First-principles data

| Crystal | Symmetry | Theory | Computed band gap [eV] |
|---|---|---|---|
| Mg2PbF6 | P-31m | HSEsol | 6.61 |